| compound | space group | system | experiment | functional | result |
|---|---|---|---|---|---|
| Sr2NiTiO6 | Fm-3m | - | - | r2SCAN+rVV10 | mass per unit volume 5.68 g/cm^3; energy above the convex hull of competing phases 53 meV atom⁻¹; cohesive energy 5.80 eV/atom |
| AgSb2Se3Br | P21/m, monoclinic | - | - | r²SCAN | mass per unit volume 5.57 g/cm^3; energy above the convex hull of competing phases 30 meV atom⁻¹; cohesive energy 2.73 eV/atom |
| RbInSb2Te4 | R-3m, rhombohedral | - | - | r2SCAN+rVV10 | mass per unit volume 5.77 g/cm^3; energy above the convex hull of competing phases 106 meV atom⁻¹; cohesive energy 2.78 eV/atom |
| LiMgSb | P4/nmm, tetragonal | - | - | r²SCAN | mass per unit volume 3.47 g/cm^3; cohesive energy 2.55 eV/atom |
| Tl2Ge2Se5 | C2/c | - | density 6 g/cm³ (Tl4Ge4S10 type, X-ray density, X-ray diffraction) | r2SCAN+rVV10 | mass per unit volume 6.06 g/cm^3; energy above the convex hull of competing phases -15 meV atom⁻¹; cohesive energy 3.33 eV/atom |
| YThTe4I | Pmm2, orthorhombic | - | - | r2SCAN+rVV10 | mass per unit volume 5.82 g/cm^3; cohesive energy 4.49 eV/atom |
| LiLuPd2 | I4/mmm | - | - | r²SCAN | mass per unit volume 9.64 g/cm^3; cohesive energy 4.24 eV/atom; DOS at the Fermi level 0.322 per eV per atom |
| RbGaO2 | Cmce, orthorhombic | spin polarization neglected | - | r²SCAN | mass per unit volume 4.45 g/cm^3; cohesive energy 4.31 eV/atom |
| Ge4Te3I2 | Cm, monoclinic | - | - | r2SCAN+rVV10 | mass per unit volume 5.72 g/cm^3; energy above the convex hull of competing phases 17 meV atom⁻¹; cohesive energy 3.08 eV/atom |
| Li2CaC | Fm-3m, cubic | - | - | r²SCAN | mass per unit volume 2.29 g/cm^3; energy above the convex hull of competing phases 597 meV atom⁻¹; cohesive energy 2.74 eV/atom |
| LiMgSi | F-43m, cubic | - | - | GGA-PBEsol | mass per unit volume 1.64 g/cm^3; DOS at the Fermi level 0.56 per eV per atom |
| Ba2SrCl6 | I4/mmm, tetragonal | - | - | r2SCAN+rVV10 | mass per unit volume 3.44 g/cm^3; energy above the convex hull of competing phases 25 meV atom⁻¹; cohesive energy 4.56 eV/atom |
| Na2Hg3PbBi4 | P4/mmm, tetragonal | - | - | r2SCAN+rVV10 | mass per unit volume 9.84 g/cm^3; energy above the convex hull of competing phases 67 meV atom⁻¹; cohesive energy 1.88 eV/atom; DOS at the Fermi level 0.41 per eV per atom |
| Pd3Cd | I4/mmm, tetragonal | - | - | r²SCAN | mass per unit volume 11.29 g/cm^3; energy above the convex hull of competing phases -15 meV atom⁻¹; cohesive energy 3.64 eV/atom; DOS at the Fermi level 0.54 per eV per atom |
| KCrSbO6 | P21/m, monoclinic | - | - | r²SCAN | mass per unit volume 3.38 g/cm^3; energy above the convex hull of competing phases 32 meV atom⁻¹; cohesive energy 4.43 eV/atom |
| Na2SO4·H2O | P1 | - | - | GGA-PBEsol | mass per unit volume 1.99 g/cm^3 |
| K3Ba2Bi3 | I4cm, tetragonal | - | - | r2SCAN+rVV10 | mass per unit volume 4.89 g/cm^3; cohesive energy 2.65 eV/atom |
| Nb2Be2Al | P4/mbm | - | - | r²SCAN | mass per unit volume 5.70 g/cm^3; energy above the convex hull of competing phases 48 meV atom⁻¹; cohesive energy 5.10 eV/atom; DOS at the Fermi level 0.49 per eV per atom |
| TlAcSe2 | I41/amd, tetragonal | - | - | r²SCAN | mass per unit volume 7.26 g/cm^3; energy above the convex hull of competing phases 34 meV atom⁻¹; cohesive energy 4.30 eV/atom |
| KGeSiH | P-3m1, trigonal | - | - | r²SCAN | mass per unit volume 2.85 g/cm^3; energy above the convex hull of competing phases 0 meV atom⁻¹; cohesive energy 3.12 eV/atom |
| BiHgF3 | R3m, rhombohedral | - | - | optB86b-vdW | mass per unit volume 8.09 g/cm^3; energy above the convex hull of competing phases 154 meV atom⁻¹ |
| Li3Ga4 | R3m, rhombohedral | - | - | r²SCAN | mass per unit volume 4.45 g/cm^3; cohesive energy 2.65 eV/atom; DOS at the Fermi level 0.22 per eV per atom |
| Ba2Ga2H9F | R3, rhombohedral | - | - | GGA-PBE | mass per unit volume 3.82 g/cm^3; energy above the convex hull of competing phases 63 meV atom⁻¹; cohesive energy 2.76 eV/atom |
| Li2BiI2 | P-3m1 | - | - | r2SCAN+rVV10 | mass per unit volume 4.75 g/cm^3; energy above the convex hull of competing phases 54 meV atom⁻¹; cohesive energy 2.78 eV/atom |
| ZnAu2Br3Cl | Ima2, orthorhombic | - | - | r2SCAN+rVV10 | mass per unit volume 6.27 g/cm^3; energy above the convex hull of competing phases 105 meV atom⁻¹; cohesive energy 2.63 eV/atom |
| LuAlF6 | R-3, rhombohedral | - | - | r²SCAN | mass per unit volume 4.64 g/cm^3; energy above the convex hull of competing phases 29 meV atom⁻¹; cohesive energy 5.75 eV/atom |
| MoBe4C3 | R-3m, rhombohedral | - | - | r²SCAN | mass per unit volume 4.57 g/cm^3; energy above the convex hull of competing phases 89 meV atom⁻¹; cohesive energy 5.63 eV/atom; DOS at the Fermi level 0.10 per eV per atom |
| CsK2Sb | Fm-3m | - | - | r2SCAN+rVV10 | mass per unit volume 3.54 g/cm^3; energy above the convex hull of competing phases -33 meV atom⁻¹; cohesive energy 1.95 eV/atom |
| CsNaAc2O4 | P3m1, trigonal | - | - | GGA-PBEsol | mass per unit volume 7.10 g/cm^3 |
| Ta2PdS6 | C2/m | - | - | optB86b-vdW | mass per unit volume 6.30 g/cm^3; energy above the convex hull of competing phases -23 meV atom⁻¹; DOS at the Fermi level 0.14 per eV per atom |
| KSnP | R3m | - | - | r2SCAN+rVV10 | mass per unit volume 3.59 g/cm^3; energy above the convex hull of competing phases 8 meV atom⁻¹; cohesive energy 3.10 eV/atom |
| NaYSe2 | R-3m, rhombohedral | - | - | r2SCAN+rVV10 | mass per unit volume 4.45 g/cm^3; energy above the convex hull of competing phases -155 meV atom⁻¹; cohesive energy 4.71 eV/atom |